Computed values

surface reaction CH₃CH(CH₃)OH_ads → CH₃CH(CH₂)OH_ads + H_ads on single-crystal Mo(110) / harmonic transition-state theory on rev-vdW-DF2 (remark: this method missed its lab check on barriers) / log10 of the forward rate coefficient in s⁻¹ at 200 °C 6.6 / log10 of the forward rate coefficient in s⁻¹ at 300 °C 7.6 / log10 of the forward rate coefficient in s⁻¹ at 400 °C 8.3 / log₁₀(k_−1/s⁻¹), reverse step, per site with θ = 1 for each reacting adsorbate, T = 300 °C 2.9 / log10 of the reaction probability per incident gas molecule at 300 °C -0.7
reaction RuCl* + H* → Ru* + HCl* on Ru(0001) / harmonic transition-state theory on rev-vdW-DF2 (remark: this method missed its lab check on barriers; probably too high; only an estimate, as no saddle converged) / log10 of the forward rate constant in site⁻¹ s⁻¹ at 200 °C and unit coverages -6.3 / log10 of the forward rate constant in site⁻¹ s⁻¹ at 300 °C and unit coverages -2.6 / log10 of the forward rate constant in site⁻¹ s⁻¹ at 400 °C and unit coverages 0.1 / log₁₀(k_−1/s⁻¹), reverse step, per site with θ = 1 for each reacting adsorbate, T = 300 °C 12.9
HCl(a) → Cl(a) + H(a) on the Rh(111) surface predosed with nitrogen to a coverage of 6.0 atoms/nm², 1.01 nm² cell / harmonic transition-state theory on optB88-vdW//rev-vdW-DF2 (remark: the same calculation in rev-vdW-DF2 missed its lab check on clean surfaces' barriers; the layer has a lower arrangement that the search missed; the layer rearranges into a lower form than its reference) / log10 of the forward rate coefficient in s⁻¹ at 200 °C 12.9 / log10 of the forward rate coefficient in s⁻¹ at 300 °C 12.9 / log10 of the forward rate coefficient in s⁻¹ at 400 °C 12.9